Calculated properties

Task: estimate the DFT (r2SCAN) result for NpAm2N4 (Pbam).
Answer: average QTAIM charge of Np 2.32 e, average QTAIM charge of Am 1.80 e and average QTAIM charge of N -1.48 e

Task: estimate the r²SCAN+rVV10 result for C6H11N7O4 (P-1).
Answer: average QTAIM charge of C 1.43 e, average QTAIM charge of H 0.53 e, average QTAIM charge of O -1.27 e and average QTAIM charge of N -1.33 e

Task: estimate the DFT (r2SCAN) result for KCe(CO3)(PO4) (P21).
Answer: average QTAIM charge of K 0.90 e, average QTAIM charge of Ce 2.51 e, average QTAIM charge of C 2.35 e, average QTAIM charge of P 3.88 e and average QTAIM charge of O -1.38 e

Task: estimate the DFT (r2SCAN) result for Ti4NiRh3 (P4/mmm).
Answer: average QTAIM charge of Ti 1.41 e, average QTAIM charge of Ni -1.30 e and average QTAIM charge of Rh -1.45 e

Task: estimate the DFT (r2SCAN) result for Y5Al (P4/mmm).
Answer: average QTAIM charge of Y 0.43 e and average QTAIM charge of Al -1.76 e

Task: estimate the DFT (r2SCAN) result for Sr3Rh7Sn2 (R-3m).
Answer: average QTAIM charge of Sr 1.32 e, average QTAIM charge of Rh -0.71 e and average QTAIM charge of Sn 0.50 e

Q: What does DFT (r2SCAN) give for Sc6As3TeS2 (C2/m)?
A: The average QTAIM charge of Sc is 1.64 e, the average QTAIM charge of As is -1.81 e, the average QTAIM charge of Te is -1.32 e and the average QTAIM charge of S is -1.55 e.

Q: What does DFT (r2SCAN) give for CoPtGe2 (Pmc21)?
A: The average QTAIM charge of Co is -0.10 e, the average QTAIM charge of Pt is -0.68 e and the average QTAIM charge of Ge is 0.39 e.

Q: What does DFT (r2SCAN) give for Y2Rh2Al3 (C2/m)?
A: The average QTAIM charge of Y is 1.62 e, the average QTAIM charge of Rh is -3.17 e and the average QTAIM charge of Al is 1.03 e.

Task: estimate the DFT (r2SCAN) result for HfWCr (Imma).
Answer: average QTAIM charge of Hf 1.40 e, average QTAIM charge of W -1.21 e and average QTAIM charge of Cr -0.20 e

Q: What does r²SCAN+rVV10 give for FrAgZrSe3 (Cmcm)?
A: The average QTAIM charge of Fr is 0.80 e, the average QTAIM charge of Ag is 0.17 e, the average QTAIM charge of Zr is 2.05 e and the average QTAIM charge of Se is -1.01 e.

Task: estimate the DFT (r2SCAN) result for Ba8Ca3Nb5O24 (I4/mmm).
Answer: average QTAIM charge of Ba 1.60 e, average QTAIM charge of Ca 1.56 e, average QTAIM charge of Nb 2.82 e and average QTAIM charge of O -1.32 e

Task: estimate the r²SCAN+rVV10 result for TlAuCl4 (C2/c).
Answer: average QTAIM charge of Tl 0.79 e, average QTAIM charge of Au 0.84 e and average QTAIM charge of Cl -0.41 e

Task: estimate the r²SCAN+rVV10 result for PdUCl6 (C2/m).
Answer: average QTAIM charge of Pd 0.61 e, average QTAIM charge of U 2.44 e and average QTAIM charge of Cl -0.51 e

Q: What does DFT (r2SCAN) give for Ca3Pd4In4 (Immm)?
A: The average QTAIM charge of Ca is 1.40 e, the average QTAIM charge of Pd is -1.14 e and the average QTAIM charge of In is 0.09 e.

Q: What does r²SCAN+U give for RaNi4O8 (R-3m)?
A: The average QTAIM charge of Ra is 1.74 e, the average QTAIM charge of Ni is 1.48 e and the average QTAIM charge of O is -0.96 e.

Q: What does r²SCAN+rVV10 give for C6H4ClIO (P21/c)?
A: The average QTAIM charge of C is 0.06 e, the average QTAIM charge of H is 0.23 e, the average QTAIM charge of O is -1.23 e, the average QTAIM charge of I is 0.18 e and the average QTAIM charge of Cl is -0.23 e.

Q: What does DFT (r2SCAN) give for La2Pt2Sn (P4/mbm)?
A: The average QTAIM charge of La is 1.55 e, the average QTAIM charge of Pt is -1.36 e and the average QTAIM charge of Sn is -0.38 e.

Task: estimate the DFT (r2SCAN) result for Ba3HfIr2O9 (P63/mmc).
Answer: average QTAIM charge of Ba 1.61 e, average QTAIM charge of Hf 2.65 e, average QTAIM charge of Ir 1.69 e and average QTAIM charge of O -1.21 e

Task: estimate the DFT (r2SCAN) result for calcium ferrite-type MgAl2O4 (Pnma).
Answer: average QTAIM charge of Mg 1.77 e, average QTAIM charge of Al 2.58 e and average QTAIM charge of O -1.73 e

Task: estimate the DFT (r2SCAN) result for Nb4WGe3 (I4/mcm).
Answer: average QTAIM charge of Nb 0.81 e, average QTAIM charge of W -0.01 e and average QTAIM charge of Ge -1.08 e

Q: What does r²SCAN+rVV10 give for Sr2MgBiP (Cmc21)?
A: The average QTAIM charge of Sr is 1.39 e, the average QTAIM charge of Mg is 1.52 e, the average QTAIM charge of Bi is -2.11 e and the average QTAIM charge of P is -2.19 e.

Task: estimate the r²SCAN+U+rVV10 result for Cs3TlMn2Br8 (P-3m1).
Answer: average QTAIM charge of Cs 0.88 e, average QTAIM charge of Tl 0.66 e, average QTAIM charge of Mn 1.30 e and average QTAIM charge of Br -0.73 e

Task: estimate the DFT (r2SCAN) result for Ca2Pt2Cd (Immm).
Answer: average QTAIM charge of Ca 1.39 e, average QTAIM charge of Pt -1.38 e and average QTAIM charge of Cd -0.01 e

Task: estimate the DFT (r2SCAN) result for YbZnPb (P63mc).
Answer: average QTAIM charge of Yb 1.30 e, average QTAIM charge of Zn -0.27 e and average QTAIM charge of Pb -1.03 e

Task: estimate the r²SCAN+rVV10 result for K2SnHBr5 (Cmc21).
Answer: average QTAIM charge of K 0.85 e, average QTAIM charge of Sn 1.19 e, average QTAIM charge of H 0.22 e and average QTAIM charge of Br -0.62 e

Q: What does DFT (r2SCAN) give for Ag4GaAl7 (P-3m1)?
A: The average QTAIM charge of Ag is -0.79 e, the average QTAIM charge of Ga is -0.79 e and the average QTAIM charge of Al is 0.57 e.

Task: estimate the r²SCAN+rVV10 result for PdHBr4 (C2/c).
Answer: average QTAIM charge of Pd 0.67 e, average QTAIM charge of H 0.28 e and average QTAIM charge of Br -0.24 e

Q: What does DFT (r2SCAN) give for Sr2Ga2Al3 (C2/m)?
A: The average QTAIM charge of Sr is 1.34 e, the average QTAIM charge of Ga is -1.44 e and the average QTAIM charge of Al is 0.07 e.

Task: estimate the r²SCAN+rVV10 result for Rb4Y3ScS8 (R-3m).
Answer: average QTAIM charge of Rb 0.80 e, average QTAIM charge of Y 2.03 e, average QTAIM charge of Sc 1.91 e and average QTAIM charge of S -1.40 e

Q: What does r²SCAN+U give for CrTiTaO6 (P-31c)?
A: The average QTAIM charge of Cr is 1.97 e, the average QTAIM charge of Ti is 2.36 e, the average QTAIM charge of Ta is 2.99 e and the average QTAIM charge of O is -1.22 e.

Task: estimate the DFT (r2SCAN) result for Na3FeH7 (P42/mnm).
Answer: average QTAIM charge of Na 0.85 e, average QTAIM charge of Fe 0.53 e and average QTAIM charge of H -0.44 e